We ran rVV10 on a neutral Pd vacancy in PdHF6 (space group C2/m) (32-atom cell) and found that its density of states within about 0.4 eV of the Fermi level is 0.885 states/eV per atom.

We ran HSE12s on the (110) surface of LaAu2 (space group Imma) (9.8 Å film) (remark: doubtful: it includes the strain energy of another functional's geometry) and found that its surface energy is 0.96 J/m2.

We ran mTASK on the (0 0 1) facet of BeAs$_{2}$ (space group P2$_{1}$/c) (11.0 Å film) and found that its ionization energy is 5.18 eV.

We ran OFR2 on a P$_{Si}$ center (site 8 of 10) in SnGeSi$_{10}$ (space group Pmm2) (1 in 20) (remark: doubtful: it includes the strain energy of another functional's geometry) and found that its substitution energy is 0.16 eV.

We ran r2SCAN+D3(BJ)-ATM on the (0 0 1) facet of FrCdI$_{3}$ (space group C2/m) (6.1 Å film) and found that its electron affinity is 2.43 eV.

We ran r²SCAN on a neutral Nb$_{V}$ center (next to 8 V) in NbV$_{5}$Mo$_{2}$ (space group I4/mmm) (32-atom cell) and found that its density of states within about 0.4 eV of the Fermi level is 1.257 states/eV per atom.

We ran MACE-MPA-0 (machine-learned potential) on a neutral Va$_{Cu}$ center in CsSc$_{3}$Cu$_{2}$Te$_{6}$ (space group C2/m) (36-atom cell, from the pure elements) and found that its formation energy is 0.21 eV.

We ran DD-RSH-CAM on Te substituting for Mg (site 2 of 2) in Mg3V2O8 (space group Cmce) (1 in 6) (remark: doubtful) and found that its calculated widest gap near the Fermi level is 3.822 eV and its calculated gap between filled and empty levels is 3.822 eV. As measured, undoped Mg3V2O8 (Cmce) has an optical gap of 3.85 eV (fundamental absorption boundary, optical absorption).

We ran r2SCAN+rVV10 on a neutral Va$_{F}$ center (next to 1 Al) in artroeite (H$_{2}$PbAlO$_{2}$F$_{3}$) (36-atom cell) and found that its net spin moment of the cell is 1 μB and its largest spin moment on one atom is 0.145 μB.

When a Bi$_{Sb}$ center in Zr$_{5}$Al$_{2}$Sb (space group Fmmm) (1 in 4) is calculated with r²SCAN, the density of states within about 0.4 eV of the Fermi level is 1.048 states/eV per atom.

When a neutral Va$_{Rb}$ center in Rb$_{2}$Na$_{3}$Br$_{5}$ (space group C2/m) (30-atom cell) is calculated with r²SCAN, the calculated widest gap near the Fermi level is 4.725 eV and the calculated gap between filled and empty levels is 0.000 eV.

We ran HSE06 on a Ge$_{P}$ center (site 1 of 2) in Ga$_{4}$P$_{2}$AsSb (space group P222$_{1}$) (1 in 8) and found that its calculated gap between filled and empty levels is 0.000 eV and its largest spin moment on one atom is 0.185 μB.